Calculated properties

compound; case; theory; remark; result
sinoite (disilicon dinitride oxide); vacant N site, most stable geometry for each charge state; DFT-r2SCAN; not checked against measurements; "Ω_rel for q = +1 with E_F at the valence-band maximum -8.4 Å^3; relaxation volume in charge state +1 with the Fermi level at the conduction band minimum 2.2 Å^3; strain derivative of the defect formation energy, dE_f/dε, for biaxial tension in the (001) plane, q = +1, E_F at the VBM 112 meV/%; strain derivative of the defect formation energy under uniaxial tension along [100], charge state +1, Fermi level at the VBM 42 meV/%"
fluorine interstitial defect in a-In-Ga-O, In/Ga = 1/5; site occupied as fluoride at defect charge -1, F shared by two Ga cations 1.98 and 2.04 Å away, electron chemical potential at the CBM, ½F₂ reference state; HSE06 (relaxed in HSE06); "a learned potential made the glass; not checked against measurements; one site in one model"; defect formation energy E^f[X^q] for q = -1 -3.20 eV
low quartz (silicon(IV) oxide); pair made of a Hf-for-Si substitution and a vacant O site, spin magnetic moments of 0 and 1 μB in charge states 0 and -1, respectively; DFT-HSE06; the same atoms are lower as another defect; "(0/-1) acceptor level above the valence band 7.07 eV; (0/-1) acceptor level below the conduction band 0.75 eV"
bcc Mo(001) / Ru-terminated CsCl-type RuAl(001) junction; stack given from the bottom up, maximum strain 2.8%, parallel close-packed rows; LAK + Landauer transport; "the same calculation in r2SCAN missed its lab check on sharp joins of pure metals; an idealized interface"; "resistance–area product (RA) 4.16 fΩ m²; mean electron reflection probability for incidence from the lower Mo 84.0 %; averaged electron reflection probability from the overlying RuAl side 84.7 %; Landauer conductance divided by cross-sectional area 0.2026 ×10¹⁵ S/m²"